DFT results

r2SCAN+D3(BJ) run on (001)-oriented monoclinic intermetallic NbPt2Pd6 surface (C2/m), 11.8 Å film finished: work function = 4.95 eV
r2SCAN+SOC run on orthorhombic zirconium molybdenum nitride (ZrMoN2) (Pnma), (010) surface, 6.1 Å film finished: work function = 3.67 eV
DFT-PBEsol run on calcium iridium phosphide (CaIrP), (100) surface slab, about 8 Å thick (on the ordered crystal's own axes), with Sr for the outermost Ca finished: work function = 3.24 eV
r2SCAN+D3(BJ)-ATM run on monoclinic S8 Se2 Ta1 W4 (Cm), 2D slab, 1 layer finished: work function = 5.74 eV
DFT (r2SCAN) run on intermetallic AgCu7, (100) surface slab, about 7 Å thick, with Ti for the outermost Ag finished: work function = 4.46 eV
DFT (r2SCAN) run on AgCu3 (Imma), (001) surface, 14.7 Å film finished: work function = 4.48 eV
optPBE-vdW run on (101)-oriented tetragonal intermetallic Hf5AlPb2 surface (I4/mcm), 12.3 Å film finished: work function = 3.91 eV
HISS+SOC run on monoclinic barium indium gallium germanide (BaInGa2Ge) (C2), (100) surface, 9.7 Å film finished: work function = 3.69 eV
DFT-PBEsol run on trigonal titanium nickel silicide (TiNi2Si6) (P-3m1), (10-10) surface, 9.6 Å film finished: work function = 4.87 eV
DFT-PBEsol run on (100)-oriented tetragonal intermetallic TaW4Mo4 surface (I4/mmm), 14.2 Å film finished: work function = 4.10 eV
r2SCAN+SOC run on rhombohedral tantalum tungsten carbide (Ta3WC3) (R3m), (11-20) surface, 4.6 Å film finished: work function = 4.05 eV
hybrid DFT (HSE06) run on (11-20)-oriented hexagonal intermetallic YNi2Ga surface (P63/mmc), 10.2 Å film finished: work function = 3.95 eV
DFT (r2SCAN) run on Zr2NiP2 (P63/mmc), (11-20) surface, 5.6 Å film finished: work function = 4.02 eV
DFT (r2SCAN) run on (100)-oriented monoclinic intermetallic V7Mo2 surface (C2/m), 17.9 Å film finished: work function = 3.79 eV
TASK run on (100)-oriented monoclinic intermetallic Ag8Sn3 surface (C2/m), 9.1 Å film finished: work function = 3.81 eV
SG4 run on (010)-oriented monoclinic intermetallic La2PtGa surface (P21/m), 13.0 Å film finished: work function = 2.97 eV
r2SCAN-L run on Ga1 In1 Se1 Te1, substitutional bismuth on the selenium site (Bi_Se) in a sheet, 1 in 9 (remark: doubtful) finished: work function = 5.52 eV
BEEF-vdW run on (101)-oriented tetragonal intermetallic Mg4AgGa5 surface (P4/mmm), 6.0 Å film (remark: doubtful: the cells may differ in a second way, such as a distortion that only some of them made, so their differences needn't come from the stated change) finished: work function = 4.13 eV
r2SCAN+D3(BJ) run on (101)-oriented tetragonal iridium oxide surface (P42/mnm), 7.7 Å film finished: work function = 5.28 eV
SOGGA run on (101)-oriented tetragonal intermetallic Ca2Rh surface (I4/mcm), 11.5 Å film finished: work function = 2.92 eV
v2-sregTM run on (001)-oriented orthorhombic intermetallic Au2Ag3 surface (Immm), 21.5 Å film finished: work function = 4.14 eV
DFT (r2SCAN) run on tetragonal hafnium iron nickel silicide (HfFeNiSi2) (I-4m2), (100) surface, 3.7 Å film finished: work function = 4.33 eV
rev-vdW-DF2 run on (11-20)-oriented trigonal intermetallic Cu3Al surface (P3m1), 6.6 Å film finished: work function = 4.60 eV
optB88-vdW run on iron silicide (Fe10Si), (100) surface slab, about 10 Å thick, with Co for the outermost Fe finished: work function = 4.09 eV
vdW-DF2 run on Ag8In (I4/mmm), (100) surface, 17.3 Å film finished: work function = 4.25 eV
r2SCAN+rVV10 run on Ga1 In1 S1 Te1, substitutional tin on the gallium site (Sn_Ga) in a sheet, 1 in 9 (remark: doubtful) finished: work function = 5.64 eV
hybrid DFT (HSE06) run on Zr2CoGa3, (10-10) film, about 9 Å thick (on the ordered crystal's own axes), with Si for the outermost Ga finished: work function = 3.64 eV
DFT-PBEsol run on tetragonal yttrium copper arsenide (YCuAs2) (I4/mmm), (100) surface, 9.6 Å film finished: work function = 4.32 eV
DFT (r2SCAN) run on cubic chromium aluminum telluride (Cr4AlTe8) (F-43m), (001) surface, 11.1 Å film finished: work function = 5.25 eV
DFT-PBEsol run on In2GeTe6 (C2/c), (010) surface, 13.4 Å film finished: work function = 4.78 eV
r2SCAN+D3(BJ) run on NbSn2PtS8 (P2/m), sheet, 1 layer (remark: doubtful) finished: work function = 5.70 eV
WC run on LiYbO2, (001) film, about 7 Å thick finished: work function = 3.65 eV